Simulation summary

reaction Rh(EtCp)(chd)* + O* → Rh(chd)* + cyclo[C(CH2CH3)(O)CHCHCHCH]* on Rh(211), chd: 1,3-cyclohexadiene
functional: r²SCAN+rVV10//rev-vdW-DF2
remark: this method puts whole depositions too far uphill; the slab's lower magnetic state isn't used
energy change of the surface reaction, each species adsorbed on its own: -0.68 eV